| crystal | space group | case | functional | remark | result |
|---|---|---|---|---|---|
| (11-20) HgSiN2 surface | P3m1, No. 156 | 7.8 Å thick film | PBE | doubtful: the cells may differ in a second way, such as a distortion that only some of them made, so their differences needn't come from the stated change | E_vac − E_CBM 5.25 eV |
| CuZnSe2 | R3m | (11-20) surface, 5.9 Å film | r2SCAN+D3(BJ) | - | theoretical bandgap 0.00 eV |
| GaIn2As3 | I-4m2, No. 119 | - | MACE-MPA-0+D3(BJ) (machine-learned potential) | - | mean atomic volume 26.8 Å^3/atom |
| GeSi5N8 | R-3m, No. 166 | neutral missing N atom (next to 1 Ge and 3 Si), vs. pure elements, 28 atoms/cell | PBE+D3(BJ) | doubtful: it includes the strain energy of another functional's geometry | defect formation enthalpy ΔHf 4.60 eV |